1. Ta2PbO6 (space group R3, no. 146): MACE-MPA-0 (machine-learned potential) lowest optical phonon at the zone centre (negative if imaginary) -32.70 cm⁻¹